PBEsol run on Y5ScWO12 (P1) finished: K0 = 155 GPa
SevenNet-0 (machine-learned potential) run on MgAl2GeN4 (I-42m, no. 121) finished: K0 = 170 GPa
MACE-MPA-0+D3(BJ) (machine-learned potential) run on HfZr2S6 (C2/m) finished: K0 = 48 GPa
PBEsol run on ScPdAs (scandium palladium arsenide) (F-43m, no. 216) finished: K0 = 121 GPa
PBEsol run on RbNaTeCl6 (P312) finished: K0 = 11 GPa
PET-OMAD-S (machine-learned potential) run on Na2PbSnCl6 (sodium lead tin chloride) (R3, no. 146) finished: K0 = 20 GPa
r2SCAN run on Gd5ScTeO12 (P1) finished: K0 = 147 GPa
PBEsol run on TiZn2Al intermetallic (P4/mmm, no. 123) finished: K0 = 116 GPa
HSE06 run on Ta3W2V intermetallic (P4/mmm, no. 123) finished: K0 = 237 GPa
optPBE-vdW run on Mg2LaAg (F-43m) finished: K0 = 45 GPa
PBEsol run on Ba2SrPbTe3S (Pm, no. 6) finished: K0 = 34 GPa
PBEsol run on MgV4InN2 (magnesium vanadium indium nitride) (P-6m2, no. 187) finished: K0 = 145 GPa
HSE06 run on MgSc2O (magnesium scandium oxide) (R-3m, no. 166) finished: K0 = 82 GPa
MACE-MPA-0 (machine-learned potential) run on Hf4O (Pm-3m) finished: K0 = 142 GPa
HSE06 run on HfAlSi (hafnium aluminum silicide) (Fdd2, no. 43) finished: K0 = 124 GPa
PET-OMat-S (machine-learned potential) run on Zr2VIn (P4/mmm) finished: K0 = 92 GPa